Simulation summary

Calculations on a Ni interstitial in monoclinic Sr<sub>2</sub>Hf<sub>3</sub>O<sub>8</sub> (C2/m, No. 12) with the study of a defect (r2SCAN, against HSE06's band edges) yield a ΔE<sub>f</sub> of the defect at midgap under optimal growth conditions for its formation of 1.49 eV and a formation energy of the interstitial with the Fermi level at midgap, referenced to the pure element of 1.49 eV.